Calculated properties

AlNbO4 (P21) / PBE / effective mass of electrons: 3.11 m_e
tetragonal Br4FeNa (P4/mmm, No. 123) / r2SCAN (remark: doubtful) / effective mass of electrons: 2.43 m_e